Calculated properties

FeRb2GeO4 (I-4, #82) by r2SCAN+U -> ν of the most intense IR absorption 701 cm^-1, integrated intensity of the strongest infrared band 1437 km/mol per formula unit, volume-normalised total infrared band strength 31.49 km/mol per Å³, strength of the most intense infrared absorption line normalised to the summed strength of all lines 35 %, maximum phonon frequency ω_max at the Gamma point (no NAC) 776 cm^-1